Relaxed structures from a DFT study of Ni on Zr's site in ZrO2 (P21/c)

They can include metastable forms, forms that only their symmetry keeps from distorting, and reference structures, such as a clean host or a free molecule. Many lattices were held, and may come from another functional. Learned potentials proposed many of the starting structures, and made any amorphous part.

A supercell with the defect (1 Ni, 96 O and 47 Zr atoms, charge +1, net moment 3 μB), relaxed in HSE06:
144
Lattice="-4.2917 -10.4497 -5.2508 4.2917 -10.4497 5.2508 -11.1685 5.2249 5.2802" pbc="T T T"
Zr -3.363 -10.182 -3.711
O -4.943 -9.094 -2.769
O -4.508 -11.813 -2.469
O -4.493 -6.55 -2.482
O -2.58 -4.227 -1.852
O -2.612 -14.778 -1.833
O -7.76 -9.558 -1.846
O -2.608 -9.522 -1.83
Zr -6.056 -10.668 -1.512
Zr -6.079 -5.467 -1.509
Zr -3.801 -13.292 -1.07
Zr -8.971 -8.069 -1.086
Zr -3.814 -8.045 -1.086
O -2.094 -17.402 -0.794
O -7.246 -12.161 -0.793
O -2.099 -12.158 -0.777
O -12.403 -6.941 -0.769
O -7.264 -6.949 -0.774
O -2.122 -6.894 -0.77
O -5.37 -14.417 -0.106
O -0.209 -14.423 -0.117
O -10.54 -9.179 -0.102
O -5.373 -9.186 -0.126
O -0.232 -9.163 -0.127
O -10.535 -3.953 -0.105
O -5.38 -3.966 -0.128
O -0.256 -3.929 -0.132
O -4.926 -11.722 0.147
O -10.078 -6.498 0.147
O -4.94 -6.501 0.152
O -3.034 -13.97 0.803
O -8.199 -8.751 0.793
O -3.042 -8.731 0.797
O -13.386 -3.481 0.815
O -8.194 -3.52 0.798
O -3.05 -3.51 0.766
Zr -1.365 -18.064 1.106
Zr -6.494 -12.839 1.116
Zr -1.336 -12.831 1.106
Zr -11.641 -7.607 1.128
Zr -6.504 -7.62 1.128
Zr -1.335 -7.608 1.105
Zr -11.654 -2.378 1.113
Zr -6.498 -2.393 1.117
Zr -1.356 -2.464 1.199
Zr -4.254 -15.457 1.534
Zr 0.906 -15.456 1.521
Zr -9.404 -10.229 1.548
Zr -4.246 -10.225 1.537
Zr 0.903 -10.202 1.522
Zr -9.402 -5 1.543
Zr -4.248 -5.017 1.548
Zr 0.917 -5.012 1.528
Zr -4.25 0.218 1.526
O -2.537 -16.596 1.845
O -2.528 -11.343 1.844
O -7.684 -0.902 1.843
O -2.527 -0.919 1.787
O -7.694 -11.353 1.854
O -12.841 -6.112 1.875
O -7.699 -6.138 1.868
O -2.539 -6.131 1.858
O -5.806 -14.334 2.512
O -0.662 -14.337 2.514
O -10.969 -9.097 2.527
O -5.806 -9.105 2.514
O -0.63 -9.114 2.512
O -10.968 -3.871 2.52
O -5.801 -3.884 2.503
O -0.656 -3.908 2.527
O -5.805 1.34 2.516
O -5.357 -17.018 2.761
O -10.512 -11.773 2.775
O -5.36 -11.793 2.769
O -0.198 -11.804 2.758
O -10.513 -6.559 2.779
O -5.364 -6.56 2.792
O -0.2 -6.579 2.754
O -10.523 -1.325 2.77
O -5.351 -1.343 2.751
O -8.603 -14.753 3.417
O -3.48 -14.784 3.421
O 1.727 -9.556 3.391
O -8.626 -9.53 3.431
O -3.475 -9.547 3.427
O -8.631 -4.315 3.425
O -3.457 -4.313 3.408
O -8.623 0.896 3.43
Zr -6.918 -15.9 3.742
Zr -6.936 -10.683 3.748
Zr -1.775 -10.671 3.736
Zr -1.766 -5.47 3.75
Zr -6.913 -0.221 3.738
Zr -12.065 -10.674 3.753
Zr -12.07 -5.439 3.76
Zr -6.933 -5.443 3.758
Zr -12.076 -0.211 3.76
Zr 0.399 -13.311 4.135
Zr -9.811 2.392 4.141
Zr -9.861 -13.336 4.15
Zr -4.677 -13.288 4.162
Zr -9.823 -8.052 4.181
Zr -4.684 -8.067 4.176
Zr 0.508 -8.082 4.153
Zr -9.828 -2.826 4.163
Zr -4.67 -2.839 4.155
O -8.137 -12.163 4.486
O -2.955 -12.171 4.47
O 2.301 -12.063 4.469
O -8.136 -6.906 4.532
O -2.979 -6.933 4.49
O -8.121 -1.705 4.462
O -11.343 -14.673 5.031
O -1.081 -9.196 5.136
O -6.231 -3.957 5.119
O -6.248 -9.182 5.151
O -10.955 -11.769 5.412
O -5.791 -11.725 5.394
O -0.607 -11.739 5.372
O -10.935 -6.485 5.414
O -0.628 -6.511 5.383
O -10.944 -1.253 5.399
O -5.783 -1.267 5.383
O -5.798 -6.508 5.454
O -10.766 3.796 5.6
O 1.245 -8.744 6.037
O -9.063 -3.504 6.046
O -3.901 -3.521 6.038
O -3.903 -8.75 6.053
O -9.062 -8.719 6.077
O -9.096 1.744 6.064
Zr -7.356 -7.606 6.413
Zr -2.202 -7.618 6.368
Zr -7.35 -2.375 6.353
Zr -5.102 -10.234 6.785
Zr -5.11 -4.987 6.805
O -8.561 -11.333 7.127
O -3.42 -6.151 7.123
O -8.549 -0.884 7.103
O -8.53 -6.075 7.161
O -6.648 -3.82 7.71
O -6.643 -9.075 7.772
O -6.321 -6.468 8.165
Ni -7.819 -5.266 8.674
